When Br on O's site in β-Ga2O3 in C2/m (charge +2, spin 1/2, on the O site with 3 Ga at a mean 1.91 Å, about C1 symmetry, nucleus: Ga with 5 O at 1.90 to 2.05 Å and 1 Br at 2.64 Å, 4.91 Å from the atom with the most spin) is calculated with r2SCAN on HSE06 geometries (remark: this charge is never the stable one), the ⁶⁹Ga quadrupole coupling constant is 16.0 MHz and the net unpaired spin inside the atomic Voronoi polyhedron is 0.012 electrons. We ran DD-PBE0 on HSE06 geometries on Ca on Ga's site next to Mn on Ga's site in wurtzite GaN in P63mc (charge +1, spin 1, about Cs symmetry, nucleus: Ga with 4 N at 1.91 to 2.02 Å, 3.25 Å from the atom with the most spin, mean of 2 alike) and found that its ⁶⁹Ga quadrupole coupling constant is 31.6 MHz and its net unpaired spin inside the atomic Voronoi polyhedron is 0.010 electrons.